Simulation summary

c-[C(C(CH)(CH2))CH(O)CHC(C)CHCH]* + O* → c-[C(C(C)(CH2))CH(O)CHC(C)CHCH]* + OH* on Ru(0001) by harmonic transition-state theory on rev-vdW-DF2 (remark: this method missed its lab check on barriers) -> log10 of the forward rate constant in s⁻¹ at 200 °C, per site at unit coverages -2.2, log10 of the forward rate constant in s⁻¹ at 300 °C, per site at unit coverages 0.5, log10 of the forward rate constant in s⁻¹ at 400 °C, per site at unit coverages 2.4, common logarithm of the rate constant of the back reaction in s⁻¹ per site, at 300 °C and unit coverages 4.5
the reaction Al(CH3)Cl2* → Al(CH3)Cl* + Cl* on Rh(211) by harmonic transition-state theory on rev-vdW-DF2 (remark: this method missed its lab check on barriers) -> log10 k_fwd (s⁻¹) at 200 °C 11.8, log10 k_fwd (s⁻¹) at 300 °C 11.9, log10 k_fwd (s⁻¹) at 400 °C 12.0, common logarithm of the rate constant of the back reaction in s⁻¹ per site, at 300 °C and unit coverages 8.5, log10 of the probability of reaction per surface impingement from the gas at 300 °C 0.0
elementary step POF3* + * → PF2O* + F* on Mo(110) by harmonic transition-state theory on optB88-vdW//rev-vdW-DF2 (remark: the same calculation in rev-vdW-DF2 missed its lab check on barriers) -> log10 k_fwd (s⁻¹) at 200 °C 12.8, log10 k_fwd (s⁻¹) at 300 °C 12.8, log10 k_fwd (s⁻¹) at 400 °C 12.8, common logarithm of the rate constant of the back reaction in s⁻¹ per site, at 300 °C and unit coverages -0.5, log10 of the probability of reaction per surface impingement from the gas at 300 °C 0.0